Simulation summary

## Ge7C (No. 44), neutral V_Ge center (site 7 of 7), calculated in a cell of 32 atoms
rev-vdW-DF2 results
calculated occupied-unoccupied gap: 0.000 eV

## SnSi6 (Cm)
DFT-r2SCAN results
calculated occupied-unoccupied gap: 0.040 eV

## MgTlF3 (No. 221), neutral V_Tl center, calculated in a cell of 40 atoms
PBE0 results
calculated occupied-unoccupied gap: 0.000 eV

## ZnSnSb2 (No. 122), Ta_Zn center, 1/8 substitution
DFT-HSE06 results
calculated occupied-unoccupied gap: 0.000 eV
highest spin moment of any atom: 0.660 Bohr magnetons

## FeCr2O4 (Cmcm), neutral Cr-on-Fe antisite, 42-atom cell
GW (G₀W₀@r2SCAN) results
calculated occupied-unoccupied gap: 1.127 eV

## Sb4Te3 (No. 166), Zr_Sb center (6-fold site), 1/16 substitution
DFT-PBEsol results
remark: doubtful: it relaxed to a cell whose proportions differ from the given one's by over 8%
calculated occupied-unoccupied gap: 0.000 eV

## InGa7PSb7 (Cm), neutral Sb vacancy (site 1 of 7), 32-atom cell
rev-vdW-DF2 results
calculated occupied-unoccupied gap: 0.000 eV

## HfSn3S3Se5 (No. 156), Sb_Sn center (site 1 of 3), 1/9 substitution
r2SCAN+D3(BJ) results
calculated occupied-unoccupied gap: 0.000 eV

## Ga6Al15Si2P19 (P1), far pair
DFT-HSE06 results
calculated occupied-unoccupied gap: 0.000 eV

## ordered Sn0.4375Ge0.5625 (No. 8), neutral V_Sn center (site 4 of 7), calculated in a cell of 48 atoms
DFT-HSE06 results
calculated occupied-unoccupied gap: 0.000 eV

## Rb2K2OBr2 (No. 139), neutral V_O center, calculated in a cell of 35 atoms
r2SCAN+D3(BJ)-ATM results
remark: doubtful
calculated occupied-unoccupied gap: 0.135 eV

## KAgO2 (No. 47), neutral V_Ag center, calculated in a cell of 32 atoms
HSEsol results
calculated occupied-unoccupied gap: 0.679 eV
total magnetization of the cell: 3 Bohr magnetons
highest spin moment of any atom: 0.713 Bohr magnetons